Simulation summary

Task: estimate the r2SCAN result for SnGeSeTe in No. 99.
Answer: formation energy -0.2 eV/atom

Q: What does mTASK give for the rubidium silver aluminum iodide Rb₂AgAlI₆ in No. 225 (remark: doubtful)?
A: The hole mass (harmonic mean over directions) is 0.467 m_e.

Q: What does r2SCAN give for the hafnium zirconium nickel sulfide HfZrNiS₄ in No. 8 (+1% equibiaxial strain in (001))?
A: The calculated band gap is 0.3 eV.

Task: estimate the r2SCAN result for SnGe7 in I-42m.
Answer: formation energy 0.4 eV/atom

Q: What does PET-OMAD-S (machine-learned potential) give for HfAgSn₂ intermetallic in No. 123?
A: The shear modulus (Hill average) is 25.64 GPa, the Young's modulus (Hill average) is 70.41 GPa, the elastic constant C11 is 109.0 GPa, the elastic constant C12 is 95.03 GPa, the elastic constant C13 is 70.87 GPa and the elastic constant C33 is 140.2 GPa.

Task: estimate the r2SCAN+D3(BJ) result for the rubidium gold sulfide RbAuS₂ in No. 127 (remark: doubtful: it includes the strain energy of another functional's geometry).
Answer: formation energy -0.7 eV/atom

Task: estimate the r2SCAN result for the calcium aluminum tin germanide Ca₂AlSn₃Ge₄ in No. 8.
Answer: density of states within about 0.4 eV of the Fermi level 0.199 states/eV per atom and highest zone-centre vibration of the computed cell 249.3 cm⁻¹

Q: What does optB88-vdW give for LaPd₄Zn intermetallic in No. 216?
A: The density of states within about 0.2 eV of the Fermi level is 0.416 states/eV per atom.

Task: estimate the PBEsol result for YScIn2N4 in I4/mmm (at 4 GPa).
Answer: calculated smallest direct gap 0.311 eV

Task: estimate the optB88-vdW result for Pd₂Ag₂Al intermetallic in No. 139.
Answer: density of states within about 0.2 eV of the Fermi level 0.275 states/eV per atom

Task: estimate the r2SCAN result for TiTa₄ intermetallic in No. 166 (-1.2% equibiaxial strain in (0001)).
Answer: lattice constant a 4.605 Å, lattice constant c 14.38 Å, density 14.55 g/cm³, mean distance to the nearest neighbour 2.822 Å, shortest distance from Ta to its first shell of neighbours 2.820 Å and longest distance from Ta to its first shell of neighbours 2.917 Å

Task: estimate the HSE06+D3(BJ) result for NbSeS in Pm.
Answer: calculated band gap 0.0 eV

Task: estimate the PET-OMat-S (machine-learned potential) result for FeGeN₂ in No. 194.
Answer: shear modulus (Hill average) 108.5 GPa, Young's modulus (Hill average) 265.2 GPa, elastic constant C11 236.1 GPa, elastic constant C12 76.28 GPa, elastic constant C13 105.3 GPa and elastic constant C33 466.9 GPa

Task: estimate the LDA result for GaIn₃SbAs₃ in No. 38.
Answer: lowest optical phonon at the zone centre (negative if imaginary) 41.06 cm⁻¹

Task: estimate the PBEsol+SOC result for SrRh₃Zn₂ intermetallic in No. 191.
Answer: density of states within about 0.2 eV of the Fermi level 1.056 states/eV per atom

Task: estimate the r2SCAN+SOC result for the copper gold antimonide Cu₃AuSb₈ in No. 12.
Answer: volume 24 Å³/atom